DFT results

MoTlOI4 (C2, #5), ultrathin sheet, 2 layers / rVV10 (remark: not the ground state) / net spin moment: 0.1 Bohr magnetons per atom
CaYPt2 (P4/mmm, #123), (110) face, 9.8 Å film / r2SCAN+SOC / density of states N(E) averaged over approximately EF ± 0.2 eV: 0.477 states/eV per atom
Cu6Zn6In (C2/m, #12), neutral zinc vacancy (V_Zn) (site 3 of 3), 26-atom cell / r2SCAN+SOC / density of states N(E) averaged over approximately EF ± 0.4 eV: 0.262 states/eV per atom
BaLaAu4, film, in (11-20) orientation,, about 7 Å thick (on the ordered crystal's own axes), with Ag for the outermost Au / r2SCAN / workfunction: 3.3 eV
ZrNi3Si2 (P6/mmm), Mo substituting for Zr, 1 in 6 / r2SCAN / density of states N(E) averaged over approximately EF ± 0.4 eV: 0.552 states/eV per atom / spin polarisation near the Fermi level: -8.37 % / total spin magnetic moment of the cell: 7.418 μ_B / max. atomic spin moment ms: 0.385 μ_B
SnSSe (P63mc), Cl substituting for Se, 25% Cl / rev-vdW-DF2 (remark: doubtful) / total spin magnetic moment of the cell: 0.312 μ_B / max. atomic spin moment ms: 0.088 μ_B
Na3LiC4N4 (Pm, #6) / LDA (remark: doubtful: it includes the strain energy of another functional's geometry) / ΔHf: -0.1 eV/atom
CsRb3Au4O4 (Imm2) / HSE06 / calculated band gap: 2.7 eV